Simulation summary

InSb3Se3Te3, neutral tellurium-on-selenium antisite (Te(Se)) (site 2 of 3) in a sheet, 20-atom cell by HSE06@PBE -> ionization energy 5.27 eV
Zr4CN3 (space group Pm-3m, no. 221) by PBE -> density of states within about 0.4 eV of the Fermi level 0.285 states/eV per atom